DFT results

formula & space group & system & theory & remark & result \\
\hline
CsRb$_{3}$H$_{4}$Se$_{4}$ & No. 1 & - & HSE06 hybrid DFT & - & computed energy band gap 3.6 eV \\
Cd$_{2}$Ge$_{2}$PAs$_{3}$ & No. 5 & - & r2SCAN meta-GGA & - & S-wave velocity of the polycrystalline material 2.490 km/s; θ$_{D}$ from elastic constants 284.4 K \\
SrPt$_{3}$In$_{2}$ & No. 191 & - & HISS & without LO-TO splitting & highest optical phonon frequency at Γ 216 cm-1 \\
IrCd$_{2}$ & No. 225 & constrained to the IrIn$_{2}$ lattice & N12 & - & density of states within about 0.2 eV of the Fermi energy 0.431 states/eV per atom; average Fermi velocity 5.976 10⁵ m/s \\